Calculated properties

TaVN2 [Cmc21] | HSEsol | calculated band gap 0.00 eV